{"formula": "SrAuScS3", "sg": "P21/m", "xc": "r2SCAN meta-GGA", "mean phonon frequency (Sr) [cm-1]": 108, "mean phonon frequency (Au) [cm-1]": 101, "mean phonon frequency (Sc) [cm-1]": 198, "mean phonon frequency (S) [cm-1]": 227}
{"formula": "AlSiO3(OH)", "sg": "P21/c", "xc": "r2SCAN meta-GGA", "mean phonon frequency (Al) [cm-1]": 436, "mean phonon frequency (H) [cm-1]": 1700, "mean phonon frequency (Si) [cm-1]": 515, "mean phonon frequency (O) [cm-1]": 566}
{"formula": "dibarium silicide (Ba2Si)", "sg": "Fm-3m", "xc": "r2SCAN meta-GGA", "mean phonon frequency (Ba) [cm-1]": 65, "mean phonon frequency (Si) [cm-1]": 166}
{"formula": "KAl(CO3)2", "sg": "R-3", "xc": "r2SCAN meta-GGA", "mean phonon frequency (K) [cm-1]": 138, "mean phonon frequency (Al) [cm-1]": 404, "mean phonon frequency (C) [cm-1]": 1034, "mean phonon frequency (O) [cm-1]": 550}
{"formula": "In2TiO5", "sg": "Cmcm", "xc": "r2SCAN meta-GGA", "mean phonon frequency (In) [cm-1]": 175, "mean phonon frequency (Ti) [cm-1]": 305, "mean phonon frequency (O) [cm-1]": 422}
{"formula": "MnScO3", "sg": "P21/c", "xc": "r2SCAN+U", "mean phonon frequency (Mn) [cm-1]": 280, "mean phonon frequency (Sc) [cm-1]": 263, "mean phonon frequency (O) [cm-1]": 427}
{"formula": "Ho(SeO3)Cl", "sg": "Pnma", "xc": "r2SCAN meta-GGA", "mean phonon frequency (Ho) [cm-1]": 132, "mean phonon frequency (Se) [cm-1]": 259, "mean phonon frequency (Cl) [cm-1]": 146, "mean phonon frequency (O) [cm-1]": 434}
{"formula": "Sc2Se3", "sg": "C2/c", "xc": "r2SCAN meta-GGA", "mean phonon frequency (Sc) [cm-1]": 194, "mean phonon frequency (Se) [cm-1]": 139}
{"formula": "Mg3SnTe4", "sg": "P2/c", "xc": "r2SCAN+rVV10", "mean phonon frequency (Mg) [cm-1]": 164, "mean phonon frequency (Sn) [cm-1]": 84, "mean phonon frequency (Te) [cm-1]": 88}
{"formula": "ordered CuIn0.5Ga0.5O2", "sg": "P-3m1", "xc": "r2SCAN meta-GGA", "mean phonon frequency (Cu) [cm-1]": 160, "mean phonon frequency (In) [cm-1]": 189, "mean phonon frequency (Ga) [cm-1]": 205, "mean phonon frequency (O) [cm-1]": 469}
{"formula": "LiBaMnO3", "sg": "Cmcm", "xc": "r2SCAN+U", "mean phonon frequency (Li) [cm-1]": 383, "mean phonon frequency (Ba) [cm-1]": 95, "mean phonon frequency (Mn) [cm-1]": 289, "mean phonon frequency (O) [cm-1]": 365}
{"formula": "Rb2TlBi", "sg": "P21/m", "xc": "r2SCAN+rVV10", "mean phonon frequency (Rb) [cm-1]": 63, "mean phonon frequency (Tl) [cm-1]": 54, "mean phonon frequency (Bi) [cm-1]": 58}